Computed values

According to HSE06-D3(BJ) on r2SCAN+rVV10 geometries, an antiparallel PtS₂ homobilayer with an interlayer registry midway between AbC AcB and AbC BaC (under a normal load of 4 GPa, stacking sequence read from the bottom, uppercase = anion) (remark: not checked against measurements; sensitive to the layer spacing, which this method didn't relax) has an energy (enthalpy) relative to AbC AcB stacking of 67.19 meV per unit cell.

According to optB86b-vdW, an antiparallel SnSe₂ homobilayer with an interlayer registry midway between AbC AcB and AbC BaC (under a normal load of 4 GPa, stacking sequence read from the bottom, uppercase = anion) (remark: not checked against measurements; sensitive to the choice of valence shells) has an energy (enthalpy) relative to AbC AcB stacking of 69.62 meV per unit cell and an interlayer spacing between the facing atomic planes of 2.578 Å.